Calculated properties

crystal & case & functional & remark & Hf IAO charge (ground state) [e] \\
\hline
bilayer of a-HfO$_2$ on top of a-Al$_2$O$_3$ & Hf atom (bonded to 6 O at 1.91 to 2.27 Å; 2.2 Å into the amorphous HfO2 from the interface) in a stack & HSE06 hybrid DFT & one small model of the interface & 1.58 \\
bilayer of a-HfO$_2$ on top of a-SiO$_2$ & Hf atom (bonded to 6 O at 1.95 to 2.36 Å and 1 F at 2.09 Å; bonded to the added F; 1.4 Å into the amorphous HfO2 from the interface) at an O vacancy with added F (charge -1; 1.6 Å into the amorphous HfO2 from the interface) in a stack & HSE06 hybrid DFT & one small model of the interface; includes a wider rearrangement of the stack; atoms move off their sites & 1.58 \\